Calculated properties

r2SCAN run on Na4Al3Ge3O12Br (P-43n) finished: √⟨u²⟩ per Cartesian component for Na at 298 K = 0.132 Å, √⟨u²⟩ per Cartesian component for Al at 298 K = 0.084 Å, √⟨u²⟩ per Cartesian component for Ge at 298 K = 0.082 Å, √⟨u²⟩ per Cartesian component for O at 298 K = 0.109 Å, √⟨u²⟩ per Cartesian component for Br at 298 K = 0.157 Å